Calculated properties

We ran DD-PBE0 on HSE06 geometries on an Ag-on-Zn substitution (Ag_Zn) in ZnO (charge 0, spin 1/2, about C3v symmetry, nucleus: Zn with 4 O at 1.94 to 1.98 Å, 3.3 Å from the atom with the most spin, mean of 6 alike) (remark: the isotropic part lacks core polarization) and found that its isotropic ⁶⁷Zn hyperfine coupling a is -1.54 MHz and its axial ⁶⁷Zn hyperfine coupling b (A∥ = a + 2b) is -0.10 MHz.